First-principles data

[DFT (r2SCAN)] Sn4SbPTe4 (C2/m): shear modulus = 30 GPa, Young's modulus = 74 GPa
[DFT (r2SCAN)] B2TiV (P21/m): energy of formation = -0.89 eV/atom
[hybrid DFT (HSE06)] BeAlPTe (R3m): net moment = 0.00 μB/atom
[hybrid DFT (HSE06)] Ca2SnGeO6 (R3): calculated band gap = 5.11 eV
[DFT (r2SCAN)] BeGe2Os3Sc3 (P-62m): calculated band gap = 0.00 eV
[DFT (r2SCAN)] HfLuN2 (R-3m): phonon-limited resistivity at 300 K along the best direction in r2SCAN = 11.40 μΩ cm, ratio of the highest to the lowest resistivity by direction in r2SCAN = 1.08, phonon-limited resistivity at 77 K by Ziman's formula in r2SCAN = 1.14 μΩ cm, rise of the phonon-limited resistivity with temperature at 300 K in r2SCAN = 0.453 % per K, Drude lifetime of the electrons at 300 K in r2SCAN = 9.1 fs, plasma energy in r2SCAN = 6.71 eV
[DFT (r2SCAN)] MgSSeY (Pmmn), no spin: energy of formation = -1.79 eV/atom
[r2SCAN+rVV10] Mn2OSrTe2 (Pmmn): net moment = 0.00 μB/atom
[DFT (r2SCAN)] AlDyO6W (Pna21): shear modulus = 113 GPa, Young's modulus = 285 GPa
[DFT (r2SCAN)] Cd4Cu4InPd (R3m): shear modulus = 30 GPa, Young's modulus = 82 GPa
[DFT (r2SCAN)] LaN2Sc (P4/nmm), no spin: density = 5.62 g/cm³, cohesive energy = 6.08 eV/atom
[Boltzmann equation in the hybrid HSE06] BO4Pa (I41/amd), temperature: 300: mean lattice thermal conductivity in HSE06 at 300 K = 11.6 W/(m K), lattice thermal conductivity in its worst direction at 300 K by the Boltzmann equation in HSE06 = 10.17 W/(m K), ratio of the best direction's lattice thermal conductivity to the worst's at 300 K by the Boltzmann equation in HSE06 = 1.42, mean width of the phonons, as a share of their frequency, at 300 K by the Boltzmann equation in HSE06 = 1.18 %, share of the lattice thermal conductivity that is tunnelling between modes at 300 K by the Boltzmann equation in HSE06 = 3.10 %
[anisotropic Eliashberg theory in r2SCAN] C3Nb2OZr2 (R-3m): superconducting temperature by anisotropic Eliashberg theory in r2SCAN = 9.5 K
[r2SCAN+rVV10] InLiPtZr (F-43m): energy of formation = -0.86 eV/atom
[DFT (r2SCAN)] Be4Fe5RuSi6 (I4/mmm): net moment = 0.00 μB/atom
[DFT (r2SCAN)] MgTi2Ta2N6 (C2): contrast of the reflectance between polarisations at 555 nm = 9 points
[DFT (r2SCAN)] Al2PSi4Y3Zn2 (R3m), (01-18) surface: surface energy = 0.80 J/m2
[strained cells' stresses (r2SCAN+rVV10)] Ga6LiSi (R-3m), temperature: 900, bands: hse06, carriers: holes, doping: 19: longitudinal modulus, as AMSET was given it = 126 GPa
[DFT (r2SCAN)] As2Cs2Mo2O16SnTi (P-1): shear modulus = 18 GPa, Young's modulus = 41 GPa
[DFT (r2SCAN)] In4Sn2Bi (I4/mmm): volume = 27.8 Å³/atom
[the Bethe-Salpeter equation (on r2SCAN's bands)] MgBr2·6H2O (C2/m), gap: G0W0: binding energy of the lowest singlet exciton by the Bethe-Salpeter equation = 0.951 eV, height of the first bright exciton above the lowest singlet = 0.000 meV, separation of the lowest singlet from the first that isn't dark = 0.000 meV, total oscillator strength of the first bright exciton = 1.51 per nm³, best-polarised oscillator strength of the first bright exciton = 4.5 per nm³, height of the lowest singlet exciton above the lowest triplet = 146.2 meV
[DFT (r2SCAN)] NbC8 (P6/mmm): density = 3.72 g/cm³, energy above competing phases = 471 meV/atom, cohesive energy = 7.15 eV/atom, states at Fermi level = 0.19 per eV per atom
[DFT (r2SCAN)] Cs6Pt7Ge7 (P-6): ratio of the second-greatest to the greatest of the three principal plasma energies = 1, share of sunlight that a flat surface absorbs = 50 %, transmittance of daylight through a film 10 nm thick = 60 %, plasmonic quality −ε1/ε2 at 633 nm = 0.46, reflectance at 633 nm = 47 %, contrast of the reflectance between polarisations at 633 nm = 45 points
[r2SCAN+rVV10] As2InO6 (P-31m): plasma frequency along a = 3.09 eV, plasma frequency along b = 3.09 eV, plasma frequency along c = 1.78 eV, highest plasma frequency of any direction = 3.09 eV
[DFT (PBEsol)] C4TiV4 (C2/m): volume = 9.8 Å³/atom
[DFT (r2SCAN)] BeKSb (P63/mmc): volume = 27.7 Å³/atom
[Boltzmann equation in PET-MAD, on a structure that the potential relaxed and DFT didn't] HgIn2SiAs4 (I-42m), temperature: 300, grain: 50: share of the lattice thermal conductivity that is tunnelling between modes at 300 K by the Boltzmann equation in a learned potential = 1.19 %, share of the heat-carrying phonons' scattering that is by four-phonon collisions at 300 K by the Boltzmann equation in a learned potential = 14.0 %, free path beyond which half of the heat is carried at 300 K by the Boltzmann equation in a learned potential = 142.4 nm, lattice thermal conductivity along a at 300 K by the Boltzmann equation in a learned potential = 6.08 W/(m K), lattice thermal conductivity along b at 300 K by the Boltzmann equation in a learned potential = 6.08 W/(m K), lattice thermal conductivity along c at 300 K by the Boltzmann equation in a learned potential = 5.30 W/(m K)
[Boltzmann equation in PET-OMat, on a structure that the potential relaxed and DFT didn't] Al2GeNiO6 (R3), temperature: 300: share of the lattice thermal conductivity that is tunnelling between modes at 300 K by the Boltzmann equation in a learned potential = 2.75 %, share of the heat-carrying phonons' scattering that is by four-phonon collisions at 300 K by the Boltzmann equation in a learned potential = 2.3 %, free path beyond which half of the heat is carried at 300 K by the Boltzmann equation in a learned potential = 56.8 nm, lattice thermal conductivity along a at 300 K by the Boltzmann equation in a learned potential = 13.89 W/(m K), lattice thermal conductivity along b at 300 K by the Boltzmann equation in a learned potential = 13.89 W/(m K), lattice thermal conductivity along c at 300 K by the Boltzmann equation in a learned potential = 16.78 W/(m K)
[hybrid DFT (HSE06)] Sb3Sr2Te8Y (C2/m): calculated band gap = 1.07 eV
[DFT (r2SCAN)] CoFeNi4 (C2/m): volume = 10.7 Å³/atom
[r2SCAN+rVV10] Sc3TiRh4AsTe3 (I222): energy of formation = -1.11 eV/atom
[DFT (r2SCAN)] MgNb6O16 (Cm): energy of formation = -2.89 eV/atom